First-principles data

At the r²SCAN level, inverse perovskite Nd₃InN shows a shortest Nd–N distance of 2.51 angstrom and a shortest Nd–In distance of 3.55 angstrom.
According to r2SCAN+U shifted to the HSE06 gap, CaFeInO4 (Cmcm) has a real part of the refractive index for E ∥ a at 589 nm of 1.90, a refractive index n along [010] at λ = 589 nm of 2.02 and an index of refraction for c-polarized light (589 nm) of 2.05.